DFT results

With ωB97M-V/SMD//B3LYP-D4, we obtain for the first transition state in the aqueous cleavage of the Si-O bond of Si(OH)-O at a bridgehead of the cage Si(OSiH2O)3SiH (a cluster model of SiO2) by acid hydrolysis with H3O⁺ (3 further explicit waters, etchant at 1 mol/L, associative path; at this point: Si-O forms and H transfer) a Si-O Wiberg bond order (bond to the leaving group) of 0.58, an intrinsic atomic orbital charge on the central Si of 1.89 e, an intrinsic atomic orbital charge on the leaving O of -0.99 e and a Si-O Wiberg bond order (forming bond) of 0.27.